[DFT-r2SCAN] BiSrLi (Pnma, orthorhombic): ε_∞ (r2SCAN) = 9.95
[DFT-r2SCAN] HfAl2O5 (Cmcm, orthorhombic): ε_∞ (r2SCAN) = 3.34
[DFT-r2SCAN] Zn4MgS5 (P3m1, trigonal): ε_∞ (r2SCAN) = 5.03
[DFT-r2SCAN] SnSr2Se4 (Ama2, orthorhombic): ε_∞ (r2SCAN) = 5.53
[DFT-r2SCAN] Mg2V2O7 (P-1): ε_∞ (r2SCAN) = 3.98
[DFT-r2SCAN] MgLa2O4 (Cmce, orthorhombic): ε_∞ (r2SCAN) = 4.43
[DFT-r2SCAN] Ba2GeSe4 (P21/m): ε_∞ (r2SCAN) = 5.50
[DFT-r2SCAN] La2OSe2 (P2_1/c, monoclinic): ε_∞ (r2SCAN) = 6.36
[DFT-r2SCAN] Mg2BiO4 (Pmna, orthorhombic): ε_∞ (r2SCAN) = 4.67
[DFT-r2SCAN] CsNbN2 (Fd-3m): ε_∞ (r2SCAN) = 6.57
[DFT-r2SCAN] xenotime YPO4 (I4_1/amd, tetragonal): ε_∞ (r2SCAN) = 3.12
[DFT-r2SCAN] beta-CsBiS2 (P21/c): ε_∞ (r2SCAN) = 5.36